Task: estimate the HSE06 result for the (H_i + N_i) complex in monoclinic HfO2 (P2_1/c, monoclinic) (net spin 1 μB at charge -1 and 0 μB at charge -2, in a metastable form at charge -2) (remark: one charge is never the lowest (negative U); the same atoms are lower as another defect; such values missed their lab check).
Answer: E(q = -1, Req of q = -2) − E(q = -1, Req of q = -1) 1.56 eV, HR factor, q = -1, starting at the q = -2 geometry 48, effective vibrational energy ħΩ of the charge -1 state along the -1/-2 configuration coordinate 29 meV, E(q = -2, Req of q = -1) − E(q = -2, Req of q = -2) 1.73 eV, HR factor, q = -2, starting at the q = -1 geometry 55 and effective vibrational energy ħΩ of the charge -2 state along the -1/-2 configuration coordinate 28 meV

Task: estimate the r2SCAN result for the N-for-O substitution in amorphous Ga-Zn oxide with 1 Ga to every 5 Zn (at an O site originally bonded to Zn at 1.90 Å, Zn at 1.95 Å, Zn at 1.99 Å, Zn at 2.06 Å, Fermi level at the conduction band minimum, against ½N2 and ½O2) (remark: a learned potential made the glass; not checked against measurements, and a related check on crystals missed; one site in one model; the holes would rather be in the valence band).
Answer: E_form, charge state +1 5.75 eV

Task: estimate the r2SCAN result for a Ga atom (bonded to 4 O; 3.60 Å from the defect) at interstitial H (charge -1; as H on metal; nearest metals Zn at 1.7 Å, Zn at 2.1 Å, Ga at 2.5 Å, In at 3.2 Å and Zn at 3.4 Å) in amorphous In-Ga-Zn oxide (In:Ga:Zn = 1:3:2) (remark: not checked against measurements; a learned potential made the glass; usually not the lowest form at this charge; without the cell's charged background, about 0.2 eV higher per unit of positive charge; with the core hole its sign may differ).
Answer: initial-state Ga 1s core-level shift (CLS) from the mean Ga binding energy in the defect-free film 0.08 eV and Ga 1s BE shift (initial state only, same atom, defective minus pristine) -0.06 eV

Q: What does optB88-vdW//rev-vdW-DF2 give for the reaction MoO2Cl2* → MoOCl2* + O* on Mo(110) precovered with 5.3 H per nm² (1.12 nm² cell) (remark: the same calculation in rev-vdW-DF2 missed its lab check on clean surfaces' barriers; it may split as it lands)?
A: The reaction barrier measured from the adsorbed reactant is 0.30 eV.

Task: estimate the PBE0-D3(BJ)//ωB97X-D3(BJ) result for the gas-phase dissociative ionization e⁻ + GeCl2(NEtMe) → GeCl(NEtMe)⁺ + Cl + 2 e⁻ (remark: not checked against measurements).
Answer: 0 K thermochemical threshold energy 10.26 eV

Q: What does ωB97M-V//ωB97X-D3(BJ) give for the gas-phase dissociative ionization e⁻ + SiH3(tBu) → SiH2(tBu)⁺ + H + 2 e⁻ (remark: not checked against measurements)?
A: The 0 K thermochemical threshold energy is 10.70 eV.

Q: What does CCSD(T)//ωB97X-D3(BJ) give for the gas-phase ion-pair formation e⁻ + 2-C4F6 → CF3CCCF2⁺ + F⁻ + e⁻ (parent molecule: hexafluoro-2-butyne) (remark: not checked against measurements)?
A: The 0 K thermochemical threshold energy is 10.25 eV.

Task: estimate the harmonic transition-state theory on rev-vdW-DF2 result for the reaction Ir(Me-amd)(CO)* → Ir(CO)* + Me-amd* on Si-terminated IrSi(011) (axes b < a < c) (Me-amd: N,N'-dimethylacetamidinate) (remark: this method missed its lab check on barriers).
Answer: log10(kf/s⁻¹) at 200 °C 6.4, log10(kf/s⁻¹) at 300 °C 7.4, log10(kf/s⁻¹) at 400 °C 8.1 and log10 kb (s⁻¹ per site, unit coverages) at 300 °C 7.2

Q: What does r2SCAN give for Ge substituting for Ga together with added H near the amorphous SiO2/amorphous InGaZnO4 interface (structural model 2) (4.1 Å into the amorphous InGaZnO4 from interface 1) (remark: one site in one model; this method missed its lab check)?
A: The O–H separation at charge state +2 is 0.986 Å, the harmonic-approximation O-H stretch wavenumber ν̃ at q = +2 is 3355 1/cm, the O-H stretching-mode wavenumber including anharmonicity, charge state +2 is 3063 1/cm, the harmonic O–D stretching frequency, charge state +2 is 2442 1/cm and the anharmonic O-D stretching frequency, charge state +2 is 2290 1/cm.

Task: estimate the r2SCAN-D4/SMD//B3LYP-D4 result for the aqueous cleavage of the Si-O bond of Si(OH)3-OB(OH)2 (a cluster model of borosilicate glass) by HF with H3O⁺ (3 further explicit waters, etchant at 1 mol/L, its parts already together, associative path) (remark: this method missed its lab check).
Answer: Gibbs free energy of the reactant complex relative to the separated reactants at 25 °C 14.8 kJ/mol, Gibbs energy change at 25 °C on going from the separated reactants to transition state 1 (Si-F formation accompanied by 2 H transfers) 53.3 kJ/mol, ΔG(INT) vs. separated reactants (adduct, 25 °C) 22.3 kJ/mol, ΔG‡ of TS2 (Si–O scission with 2 H transfers, 25 °C) measured from the separated reactants 36.7 kJ/mol and free energy of the product complex with respect to the isolated reactants at 25 °C 3.4 kJ/mol

Task: estimate the ωB97M-V/SMD//B3LYP-D4 result for the second TS in the aqueous In-P bond-breaking reaction between H3PO4 and the InCl2(H2O)-PH2 cluster model of InP (3 further explicit waters, etchant at 1 mol/L, a path on which the metal first binds the new group; at this point: 2 H transfers).
Answer: In-P Wiberg bond order (bond to the leaving group) 0.77, partial charge on the central In from IAO population analysis 1.16 e and IAO charge on the leaving P 0.04 e

Task: estimate the r2SCAN result for an O atom (neighbours Ga at 1.93 Å (which has 4 O), Zn at 1.98 Å (4 O), Zn at 1.99 Å (5 O), In at 2.17 Å (6 O); 2.52 Å from the defect) at an O vacancy (charge 0; the missing O was bonded to 1 In, 1 Ga and 2 Zn; nearest metals Zn at 1.5 Å, Ga at 1.7 Å, In at 1.9 Å, Zn at 2.6 Å and Zn at 3.6 Å) in amorphous multicomponent oxide with In, Ga and Zn cations in a mole ratio of 2:1:2 (remark: such values missed their lab check; a learned potential made the glass).
Answer: NQCC C_Q for ¹⁷O -0.67 MHz and asymmetry parameter of the nuclear quadrupole interaction 0.67